Simulation summary

Al_6 adsorbed on 4H-SiC(0001) precovered with 1 ML of H (one atop each topmost Si), lowest-energy 2D structure, lying flat
functional: r2SCAN+rVV10
shortest Al-Al distance within the cluster: 2.57 Å
shortest distance to a surface H atom: 2.68 Å
net Bader charge on the cluster: 0.12 e
net Hirshfeld spin moment on the cluster: 0.0 μB
adhesion energy against the free cluster frozen in this shape (positive if bound): 0.68 eV

Al3 cluster adsorbed on clean alpha-Al$_{2}$O$_{3}$(0001), most favorable stacked or standing-up configuration
functional: r2SCAN+rVV10
shortest Al-Al distance within the cluster: 2.47 Å
shortest distance to a surface O atom: 1.84 Å
net Hirshfeld spin moment on the cluster: 0.9 μB
adhesion energy against the free cluster frozen in this shape (positive if bound): 5.13 eV

a 3-atom Al cluster on Co(0001), lowest flat-lying form
functional: RPBE
shortest Al-Al distance within the cluster: 2.74 Å
shortest distance to a surface Co atom: 2.41 Å
net Bader charge on the cluster: 2.20 e
net Hirshfeld spin moment on the cluster: 0.3 μB
adhesion energy against the free cluster frozen in this shape (positive if bound): 6.74 eV

2-atom Al cluster on the bare GaN(10-10) surface, lowest-energy 2D structure, lying flat
functional: r2SCAN+rVV10
shortest Al-Al distance within the cluster: 2.66 Å
shortest distance to a surface N atom: 1.87 Å
net Bader charge on the cluster: 2.01 e
net Hirshfeld spin moment on the cluster: 0.0 μB
adhesion energy against the free cluster frozen in this shape (positive if bound): 5.17 eV

4-atom aluminum cluster on the bare (001) face of β-Mo$_{2}$N, most favorable stacked or standing-up configuration
functional: DFT-PBEsol
shortest Al-Al distance within the cluster: 2.57 Å
shortest distance to a surface N atom: 1.96 Å
net Bader charge on the cluster: 1.53 e
net Hirshfeld spin moment on the cluster: 0.0 μB
adhesion energy against the free cluster frozen in this shape (positive if bound): 9.51 eV

cluster of 2 Al atoms on Pt(111), lowest-energy 2D structure, lying flat
functional: r2SCAN+rVV10
remark: the program warned about an electronic state
shortest Al-Al distance within the cluster: 2.83 Å
shortest distance to a surface Pt atom: 2.40 Å
net Bader charge on the cluster: 2.96 e
net Hirshfeld spin moment on the cluster: 0.0 μB
adhesion energy against the free cluster frozen in this shape (positive if bound): 8.82 eV

Al_5 on α-cristobalite SiO$_{2}$(101) with 4.9 F/nm², lowest-energy 2D structure, lying flat
functional: r2SCAN+rVV10
remark: the flat form isn't level
shortest Al-Al distance within the cluster: 2.48 Å
shortest distance to a surface F atom: 3.23 Å
net Hirshfeld spin moment on the cluster: 0.9 μB
adhesion energy against the free cluster frozen in this shape (positive if bound): 0.40 eV

cluster of 2 Al atoms on Si(111) with each top Si atom bonded to one CH$_{3}$, most favorable stacked or standing-up configuration
functional: r2SCAN+rVV10
shortest Al-Al distance within the cluster: 2.48 Å
shortest distance to a surface H atom: 3.00 Å
net Bader charge on the cluster: 0.03 e
net Hirshfeld spin moment on the cluster: 1.9 μB
adhesion energy against the free cluster frozen in this shape (positive if bound): 0.20 eV

a 4-atom Al cluster on bare InP(110), lowest heaped or upright form
functional: r2SCAN+rVV10
remark: the heaped form may be barely stable, or a saddle
shortest Al-Al distance within the cluster: 2.67 Å
shortest distance to a surface P atom: 2.42 Å
net Bader charge on the cluster: 2.97 e
net Hirshfeld spin moment on the cluster: 0.0 μB
adhesion energy against the free cluster frozen in this shape (positive if bound): 5.10 eV

a 4-atom Al cluster on Ag(111), lowest heaped or upright form
functional: r2SCAN+rVV10
shortest Al-Al distance within the cluster: 2.57 Å
shortest distance to a surface Ag atom: 2.55 Å
net Bader charge on the cluster: 2.06 e
net Hirshfeld spin moment on the cluster: 0.0 μB
adhesion energy against the free cluster frozen in this shape (positive if bound): 6.29 eV